First-principles data

With r2SCAN, we obtain for LaB6 (#221) (pressurized to 4 GPa) a lowest zone-centre optic mode frequency (negative when imaginary) of 200.3 cm^-1.
Calculations on In3GaP4 (#115) (+0.8% equibiaxial strain in (001)) with PBE yield a lowest zone-centre optic mode frequency (negative when imaginary) of 59.90 cm^-1.
Calculations on Ga6N5As (#155) with GFN1-xTB (tight binding) yield a lowest zone-centre optic mode frequency (negative when imaginary) of -163.4 cm^-1.
Calculations on Nb4CN3 (P-3m1) with SevenNet-0 (machine-learned potential) yield a lowest zone-centre optic mode frequency (negative when imaginary) of 75.48 cm^-1.
With PBE, we obtain for KTlIn2C2 (P-6m2) a lowest zone-centre optic mode frequency (negative when imaginary) of 31.29 cm^-1.
With PET-OMat-S (machine-learned potential), we obtain for Ti3W2VN6 (#38) a lowest zone-centre optic mode frequency (negative when imaginary) of 136.0 cm^-1.
With PBEsol, we obtain for LuGa2AlO6 (#146) a lowest zone-centre optic mode frequency (negative when imaginary) of 140.2 cm^-1.
With PET-OMAD-S+D3(BJ) (machine-learned potential), we obtain for YSeH (P-6m2) (+1.2% uniaxial strain along [11-20]) a lowest zone-centre optic mode frequency (negative when imaginary) of 204.2 cm^-1.
With MACE-MPA-0 (machine-learned potential), we obtain for CoPd3B2 (#42) a lowest zone-centre optic mode frequency (negative when imaginary) of -145.5 cm^-1.
Calculations on LiSrLaSn3O9 (#156) with SevenNet-0 (machine-learned potential) yield a lowest zone-centre optic mode frequency (negative when imaginary) of -172.0 cm^-1.
Calculations on coesite (SiO2) with MACE-MPA-0 (machine-learned potential) yield a lowest zone-centre optic mode frequency (negative when imaginary) of 76.06 cm^-1.
With optB88-vdW, we obtain for α-SnO (#129) (-1.2% equibiaxial strain in (001)) a lowest zone-centre optic mode frequency (negative when imaginary) of 110.6 cm^-1.
With PET-OMat-S (machine-learned potential), we obtain for Ni3PSn2Cl (#160) a lowest zone-centre optic mode frequency (negative when imaginary) of 83.93 cm^-1.
With PET-OMAD-S+D3(BJ) (machine-learned potential), we obtain for zinc-blende InAs (#216) (-1.6% equibiaxial strain in (001)) a lowest zone-centre optic mode frequency (negative when imaginary) of 221.1 cm^-1.
Calculations on SiSn (Pmma) with PBEsol yield a lowest zone-centre optic mode frequency (negative when imaginary) of -50.51 cm^-1.
With MACE-MPA-0 (machine-learned potential), we obtain for TiNbN2 (#74) a lowest zone-centre optic mode frequency (negative when imaginary) of -56.52 cm^-1.